Simulation summary

ordered Hf$_{0.5}$Ti$_{0.5}$I$_4$ in P2, no. 3
functional: PBE+D3(BJ)
mean distance between the I site and its first-shell neighbors: 2.809 Å

Na2NiO2 in Immm
functional: DFT-PBE
frequency of the lowest Γ-point optical mode (negative values denote imaginary frequencies): 129.4 cm⁻¹

1T-SnSe$_2$ in P$\bar{3}$m1, no. 164, at 2 GPa
functional: PBE0
calculated energy gap: 1.29 eV
experiment: SnSe2 (P-3m1): band gap = 1.0 eV (n-type)

SnC2O6 in C222
functional: DFT-r2SCAN
remark: doubtful: it includes the strain energy of another functional's geometry
ΔH$_f$: -1.05 eV per atom